DFT results

clean rutile SnO₂(110) slab, ordered monolayer of the carboxylic acid C12H24O2 (R-COOH → RCOO* + H*, R = undecyl, H* on a surface anion), 4.66 molecules per nm², 2 per cell / r2SCAN+rVV10 on rev-vdW-DF2 geometries (remark: this kind of calculation missed its lab check; sensitive to the slab's thickness; such changes were mostly too negative; not every molecule is bonded to the surface; protons moved, so the layer isn't quite the equation's product) / Φ_coated − Φ_uncoated (step in E_vac at zero band bending): -2.14 eV
bare Ag(111) surface, ordered monolayer of the amine C8H19N (R-NH2 → RNH2*, R = octyl), 3.97 molecules per nm², 2 per cell / BEEF-vdW on rev-vdW-DF2 geometries (remark: this kind of calculation missed its lab check; such changes were mostly too negative; not every molecule is bonded to the surface) / work function shift relative to the uncoated surface: -1.58 eV